Calculated properties

Formula, Space group, Functional, Remark, ΔHf [eV/atom]
W₂SeTe₃, "Pm, monoclinic", revTPSS, doubtful: it includes the strain energy of another functional's geometry, -0.21
V₂Sn₃Se₁₀, "C2/m, monoclinic", rVV10, -, -0.38
Nb2WReTe8, Pmm2, N12, doubtful: it includes the strain energy of another functional's geometry, -0.27
Li3AcSb2, P-3m1, PET-OMat-S (machine-learned potential), -, -0.86
Pb₂Cd₃Se₃Te₂, "R3m, rhombohedral", SevenNet-0 (machine-learned potential), -, -0.49
V₂CrB₆, "P6/mmm, hexagonal", TM, -, -0.69
CdMg₄O₅, "I4/mmm, tetragonal", RPA@r²SCAN, -, -2.62
Mg₃BN₃ (magnesium boron nitride), "P4/mmm, tetragonal", PET-MAD-S 1.6 (machine-learned potential), -, -1.02
ZrPt₂S₄Te₂, "C2/m, monoclinic", r²SCAN+D3(BJ), -, -0.68
Y3Mg4Al2, C2/m, DFT (PBEsol), -, -0.21
YTi₂Co₂, "I4/mmm, tetragonal", r2SCAN meta-GGA, doubtful: it includes the strain energy of another functional's geometry, -0.21
Pb₂Hg₃SeTe₄, "I4mm, tetragonal", DFT (PBEsol), -, -0.15
LaPdAl, "Pnma, orthorhombic", DFT (PBEsol), -, -0.80
WVTe₄, "Cmm2, orthorhombic", rev-vdW-DF2, -, -0.14
AgAu2InBi2, P-4m2, WC, -, 0.05
Y4PdNi2Zn, R-3m, MACE-MPA-0 (machine-learned potential), -, -0.49